Formula  Case  Method  Remark  Result
a single Zn adatom at an A step (with a square microfacet) of Ir(111)  -  transition-state theory on PBEsol with r2SCAN+rVV10's prefactor  the same calculation in r2SCAN+rVV10 missed its lab check on barriers  rate constant k(25 °C) per path for hops along the step's lower edge 110 s⁻¹; rate constant k(100 °C) per path for hops along the step's lower edge 16000 s⁻¹; rate constant k(250 °C) per path for hops along the step's lower edge 4.4e+06 s⁻¹; rate constant k(400 °C) per path for hops along the step's lower edge 1e+08 s⁻¹
a-ZnSnO3  one H2 molecule, at one cell's bottleneck, centred 1.66 Å from the nearest atom of the undisturbed glass, closest contact H to O 1.68 Å  r2SCAN on r2SCAN+rVV10 geometries  not checked against measurements; a learned potential made the glass; for the intact gas, which may also react with the glass; the gas reacts beyond the saddle; the energy may include a settling of the glass; a lower path may be missing  energy barrier for permeation from the gas phase to the highest saddle point on the most favourable path through the glass 1.95 eV
HfO2/SiO2/Si(001)  Si atom (bonded to 1 O at 1.68 Å and 3 Si at 2.39 to 2.49 Å; 1.3 Å from the defect's centre; 0.3 Å into the Si from the Si/SiO2 interface at the channel's upper face) at an O vacancy (charge 0; 0.1 Å into the amorphous SiO2 from the Si/SiO2 interface at the channel's upper face) in a stack  r2SCAN ΔSCF on HSE06 geometries  atoms' shifts narrowly missed their lab check; one small model of the interface; the frozen core made Si's shifts 12% too large in test molecules  binding-energy shift of the Si 2p photoemission line from its mean position in the defect-free Si interior 1.36 eV
In-for-P substitution near the interface of Al2O3 with In-terminated InP(001)  7.8 Å into the InP from interface 2, the lower cation-terminated (001) face of InP against Al2O3, at a site bonded to 4 In  DFT-HSE06  one site in one model; its depth differs with its charge  net spin moment of the cell at charge +4 0.00 Bohr magnetons; minimum bond length at the In atom (In–P bond), charge state +4 2.811 Å; IAO partial charge on In (charge state +4) 0.23 e
threefold-coordinated Ge (three Ge neighbours) with added OH, close to the interface of HfO2 on Ge(001)  0.6 Å into the Ge from interface 2, the lower (001) face of Ge against HfO2  TASK  one site in one model; a metastable level in HSE06; a lower structure may be missing; the passivant also bonds to other atoms; the passivant doesn't stay bonded at the defect; the defect moves or rebonds away from this site; the same calculation in HSE06 missed its lab check  Fermi energy relative to the Ge VBM at which charge states -1 and -2 are equally stable 0.03 eV
gaseous MoO((CH3)3CNH)F3  -  ωB97X-D3(BJ)  -  permanent dipole moment 5.94 D
H-covered Ge(001)-2×1, with its top layer of Si  those unreacted Si-H bonds that were held in place (14 per cell) around the step H* + H* → H2(g) (with both atoms from the first of two neighbouring top atoms that aren't dimerised (SiH-H and SiH-H); each site atom also has an outer H), 2.6 nm² cell  finite-field PBEsol  not checked against measurements; the product may have lower forms; each bond is taken as a local mode  total IR int. of their str. modes (after step, out-of-plane E-field) 206 km/mol
Ni interstitial in a-MgAl2O4  charge +1, Fermi level at mid-gap, mean over cells' lowest sites  DD-PBE0 on r2SCAN geometries  not checked against measurements; a learned potential made the glass  solution energy relative to a free Ni atom -2.80 eV
rhombohedral BaTiO3  P_O center, with the pure elements as reservoirs  r2SCAN with HSE06 band edges  an unsure finite-size correction; not checked against measurements  E_form (EF at midgap) 4.33 eV; stable charge state q at midgap EF 5 e
zinc-blende GaAs  K_i center, in the lowest form on its migration path  DFT-HSE06  the same calculation in r2SCAN missed its lab check  principal value of the isotropic elastic dipole tensor, P, for q = +1 and EF = E_VBM (positive = expansive) 13.5 eV
an extra In atom in amorphous HfO2  charge +2, Fermi level at mid-gap, mean over cells' lowest sites  HSE06 on r2SCAN geometries  not checked against measurements; a learned potential made the glass; charge or spin leaves the guest in some cells; the glass settled further in some cells  solution energy relative to a free In atom -1.11 eV
aminated monoclinic HfO2(001), with 3.8 bridging NH2 and 3.8 bridging OH per nm²  C atom (bonded to 3 H and C; C-C 1.50 Å) of intact adsorbed acetylacetone (enol), coverage 0.95 per nm²  PBEsol ΔSCF on r2SCAN+rVV10 geometries  not checked against measurements; the surface is metastable, as it has a lower form; at best metastable, as a reacted form is lower  C 1s core-level shift with respect to C bound to 3 H and one C in gas-phase acetylacetone, 1.50 Å from its non-hydrogen neighbour -0.71 eV